## (0001) surface of β-Si3N4 with NH2 and NH coverages of 6.0 and 6.0 nm⁻², N atom (in a molecule with no bond to the surface; bonded to 2 C and Sn; accepting an H bond from N; one of 4 alike) of intact adsorbed Sn(NMe2)4, θ = 0.67 nm⁻²
HSE06 ΔSCF on r²SCAN+rVV10 geometries results
remark: not checked against measurements
nitrogen 1s binding energy minus that of nitrogen bonded to 2 carbon atoms and one tin atom in gaseous Sn(NMe2)4: -0.47 eV

## GaAs(110) (clean surface), N atom (in N2, which has no bond to the surface; bonded to N; one of 2 alike) of reacted N2O (split into N2 (with no bond to the surface) and O (on Ga)), θ = 0.74 nm⁻²
PBEsol ΔSCF on r²SCAN+rVV10 geometries results
remark: not checked against measurements; other products may be lower; less sure, as electrons probably drifted into a level that the hole pulls down; a charge-transfer final state, so the main line may lie higher
N 1s binding energy shift relative to N bonded to N in gas-phase N2O: -2.48 eV

## AlN, (Ge_{Al} + Li_{Al}) complex, charge -1, atom: N with 1 Ge at 1.82 Å, 2 Al at 1.85 Å and 1 Li at 2.06 Å, 1.8 Å from the defect
HSE06 ΔSCF on r²SCAN geometries results
remark: such values missed their lab check
N 1s core-level shift (CLS) referenced to the ideal bulk crystal: -0.71 eV

## clean monoclinic HfO2(001) slab, N atom (bonded to 2 C and Hf, and to Hf of the surface; N-C 1.47 Å, N-Hf 2.29 Å, N-surface Hf 2.22 Å) of intact adsorbed HfCp(NMe2)3, θ = 0.95 nm⁻²
HSE06 ΔSCF on r²SCAN+rVV10 geometries results
remark: not checked against measurements; the surface is metastable, as it has a lower form; partly dissociated, with a bond stretched by over 18%; a bond of the surface opens
N 1s core-level shift (CLS) vs. N bonded to 2 C and Hf in gas-phase CpHf(NMe2)3, averaged over 3 such atoms: 0.41 eV

## Al2SiO5 on GaN(0001), N atom (bonded to 4 Ga at 1.90 to 2.00 Å; 2.3 Å from the defect's centre; 6.2 Å into the GaN from the interface at the N face (000-1) of GaN) at interstitial H (charge -1; 4.9 Å into the GaN from the interface at the N face (000-1) of GaN) in a stack
r²SCAN ΔSCF on HSE06 geometries results
remark: atoms' shifts narrowly missed their lab check; one small model of the interface
N 1s binding energy shift with respect to the same atom without the defect: -0.61 eV

## (001)-oriented anatase TiO2 after surface hydroxylation (4.7 × 10¹⁴ terminal OH groups/cm²), N atom (in C11H24HfN3; bonded to 2 C and Hf; N-C 1.44 to 1.45 Å, N-Hf 2.01 Å) of reacted HfCp(NMe2)3 (turned into C11H24HfN3 (with H from the slab, on O)), θ = 0.78 nm⁻²
PBEsol ΔSCF on r²SCAN+rVV10 geometries results
remark: not checked against measurements; the real surface's full reconstruction is left out; other products may be lower
N 1s core-level shift (CLS) vs. N bonded to 2 C and Hf in gas-phase CpHf(NMe2)3, averaged over 3 such atoms: -0.16 eV

## clean 4H-SiC(11-20) surface, N atom (bonded to 2 C and Hf) of intact adsorbed Hf(NMe2)4, θ = 0.93 nm⁻²
HSE06 ΔSCF on r²SCAN+rVV10 geometries results
remark: not checked against measurements; partly dissociated, with a bond stretched by over 18%
N 1s XPS peak shift in binding energy, with N bonded to 2 C and one Hf in vapor-phase Hf(NMe2)4 set to zero: 1.47 eV

## hydroxylated m-ZrO2(001) slab with 7.5 bridge-bonded OH per nm² of surface, N atom (in C7H12HfNO; bonded to 2 C and Hf; accepting an H bond from O) of the adsorbed product of the step O-Hf(C5H5)(NMe2)2* + H2O → O-Hf(C5H5)(NMe2)(OH)* + HNMe2 (earlier: HfCp(NMe2)3 binds at O-H and loses NMe2 as HNMe2), θ = 0.93 nm⁻²
HSE06 ΔSCF on r²SCAN+rVV10 geometries results
remark: not checked against measurements; the product may have lower forms
N 1s core-level shift (CLS) vs. N bonded to 2 C and Hf in gas-phase CpHf(NMe2)3, averaged over 3 such atoms: -0.48 eV

## Si3N4 on polar GaN surfaces, N atom (bonded to 3 Si at 1.71 to 1.77 Å; 3.6 Å from the defect's centre; 5.3 Å into the amorphous Si3N4 from the interface at the N face (000-1) of GaN) at an N vacancy (charge +1; 3.7 Å into the amorphous Si3N4 from the interface at the Ga face (0001) of GaN) in a stack
PBEsol ΔSCF on HSE06 geometries results
remark: atoms' shifts narrowly missed their lab check; one small model of the interface; includes a wider rearrangement of the stack; a lower structure may be missing; includes this model's interface dipole
N 1s binding energy minus its average over interior sites of the GaN without the defect: 0.13 eV
initial-state part of ΔE_B(N 1s) w.r.t. the mean E_B of interior sites in GaN with the defect absent: -0.73 eV
core-hole relaxation part of the N 1s chemical shift with respect to the mean line inside the defect-free GaN: 0.86 eV

## SiO2 on polar Al0.25Ga0.75N surfaces, N atom (bonded to 1 Si at 1.74 Å, 1 Al at 2.00 Å and 2 Ga at 2.02 to 2.05 Å; bonded to the added Si; 1.3 Å into the Al0.25Ga0.75N from the interface at the metal face (0001) of Al0.25Ga0.75N) at a Ga dangling bond (backed by three N) with Si in place of the Ga (charge +2; 1.6 Å into the Al0.25Ga0.75N from the interface at the metal face (0001) of Al0.25Ga0.75N) in a stack
r²SCAN ΔSCF on HSE06 geometries results
remark: atoms' shifts narrowly missed their lab check; one small model of the interface
N 1s binding energy shift with respect to the same atom without the defect: 1.62 eV

## amorphous Al2O3 surface at a coverage of 7.2 OH per nm², N atom (in C8H25N4Zr; bonded to H, 2 C and Zr) of reacted Zr(NMe2)4 (turned into C8H25N4Zr (with H from the slab, on O)), θ = 0.45 nm⁻²
HSE06 ΔSCF on r²SCAN+rVV10 geometries results
remark: not checked against measurements; one small patch, and a learned potential made the glass; the surface is metastable, as it has a lower form; other products may be lower
ΔE_b(N 1s) vs. gas-phase Zr[N(CH3)2]4 (N bonded to 2 C and Zr): 1.61 eV

## adsorbate-free Ge(100) with buckled Ge-Ge dimers in a p(2×2) arrangement, N atom (bonded to 2 N) of intact adsorbed benzotriazole, θ = 0.78 nm⁻²
HSE06 ΔSCF on r²SCAN+rVV10 geometries results
remark: not checked against measurements; less sure, as electrons probably drifted into a level that the hole pulls down
core-level N 1s binding-energy shift (relative to N bonded to 2 N in gaseous benzotriazole): -0.91 eV

## pristine Ru(0001), N atom (in C8H24N4Ta; bonded to 2 C and Ta; N-C 1.44 Å, N-Ta 2.07 Å) of reacted Ta(NMe2)5 (split into C8H24N4Ta (on Ru) and C2H6N (on Ru)), θ = 0.99 nm⁻²
RPBE ΔSCF on r²SCAN+rVV10 geometries results
remark: not checked against measurements; other products may be lower; the hole is probably overscreened in this small cell; a charge-transfer final state, so the main line may lie higher
core-level N 1s binding-energy shift (relative to N bonded to 2 C and Ta in gaseous Ta(NMe2)5, a mean over 5 such atoms, after adding the adsorbate-free surface's work function): 0.02 eV

## pristine (010) facet of Pnma NiSi (smallest lattice constant b), N atom (bonded to 2 C and Zr, and to Si of the surface; one of 2 alike) of intact adsorbed Zr(NMe2)4, θ = 0.44 nm⁻²
PBEsol ΔSCF on r²SCAN+rVV10 geometries results
remark: not checked against measurements; the thin slab distorts; the surface is metastable, as it has a lower form; partly dissociated, with a bond stretched by over 18%
N 1s binding energy plus the adsorbate-free surface's work function, minus the 1s binding energy of N bonded to 2 C and Zr in gas-phase Zr(NMe2)4: 0.87 eV

## SiO2 on the polar faces of GaN, N atom (bonded to 4 Ga at 1.96 to 2.00 Å; 2.9 Å from the defect's centre; 1.6 Å into the GaN from the interface at the Ga face (0001) of GaN) at an N vacancy (charge -1; 3.9 Å into the GaN from the interface at the Ga face (0001) of GaN) in a stack
r²SCAN ΔSCF on HSE06 geometries results
remark: atoms' shifts narrowly missed their lab check; one small model of the interface
N 1s binding energy shift with respect to the same atom without the defect: -0.49 eV

## amorphous HfO2/amorphous SiO2 stack sandwiched between TiN(001) electrodes with 1.7 additional oxygen atoms/nm², N atom (bonded to 6 Ti at 2.09 to 2.17 Å; 2.9 Å from the defect's centre; 2.1 Å into the electrode from the electrode's outer plane against the amorphous HfO2) at O on N's site (in the electrode's outer plane against the amorphous HfO2) in a stack
r²SCAN ΔSCF results
remark: atoms' shifts narrowly missed their lab check; one small model of the interface; the stack has a lower, rebuilt form
N 1s binding energy shift with respect to the same atom without the defect: 0.08 eV